WMoSeTe3 (space group P3m1), neutral O interstitial, 24-atom cell; rev-vdW-DF2; maximum change in position of a host atom 0.112 Å
monoclinic ordered Ge0.5Si2.5N4 (space group Pm), neutral O_i center, supercell of 28 atoms; GGA-PBE; maximum change in position of a host atom 0.192 Å
tetragonal Pb3ZrTi2O9 (space group P4mm), neutral V_Ti center (site 2 of 2), supercell of 30 atoms; GGA-PBE; maximum change in position of a host atom 1.329 Å
rhombohedral MnSe (space group R-3m), neutral Mn_i center, supercell of 28 atoms; GGA-PBE; maximum change in position of a host atom 0.260 Å
SnSi5 (space group P2/m), neutral O interstitial, 24-atom cell; GGA-PBE; maximum change in position of a host atom 0.462 Å
hexagonal LaGa2 (space group P6/mmm), neutral N_i center, supercell of 24 atoms; GGA-PBEsol; maximum change in position of a host atom 0.250 Å
SnZnSe2 (space group R3m), neutral Sn interstitial, 28-atom cell; PBE+D3(BJ); maximum change in position of a host atom 1.575 Å
GaAlAs2 (space group P3m1), neutral Al interstitial, under -0.8% of biaxial strain in the (0001) plane, 36-atom cell; GGA-PBEsol; maximum change in position of a host atom 2.521 Å
tetragonal HfGeO4 (space group I41/a), neutral V_O center, supercell of 24 atoms; GGA-PBEsol; maximum change in position of a host atom 0.349 Å
monoclinic ordered Si0.5Ge0.5 (space group Cm), neutral Si_i center, supercell of 36 atoms; GGA-PBE; maximum change in position of a host atom 0.161 Å
monoclinic ordered InGa0.5Al0.5O3 (space group Cm), neutral V_O center (site 1 of 6), supercell of 30 atoms; GGA-PBEsol; maximum change in position of a host atom 0.846 Å
monoclinic ordered LuTa0.5Nb0.5O4 (space group P2), neutral Cu_i center, supercell of 24 atoms; GGA-PBE; maximum change in position of a host atom 0.232 Å